First-principles data

Compound	Space group	Functional	Result	measured
Y2C electride	R-3m	r2SCAN	unit-cell parameter a 3.618 angstrom; length of lattice vector c 18.39 angstrom; D_calc 4.536 g cm⁻³; mean NN distance 2.486 angstrom; d_min(C–first shell) 2.486 angstrom; longest C–neighbour distance in the first coordination sphere 2.486 angstrom	a = 3.617, c = 17.96 Å (anti-CdCl2 type)
orthorhombic Na2SnGeTe4	No. 42	PBEsol	unit-cell parameter a 8.356 angstrom; b-axis lattice constant 10.43 angstrom; length of lattice vector c 13.31 angstrom; D_calc 4.281 g cm⁻³; mean NN distance 2.757 angstrom	-